Computed values

zinc-blende gallium phosphide, substitutional Bi on the Ga site (BiGa); DFT-r2SCAN; Bader charge of the Bi atom (defect charge +2): 0.80 e; Bader charge of the Bi atom (defect charge +1): 0.81 e; Bader charge of the Bi atom (defect charge 0): 0.82 e